DFT results

With r2SCAN meta-GGA, we obtain for Na3NbS2Se2 (Cmm2) a calculated VBM–CBM gap of 2.85 eV.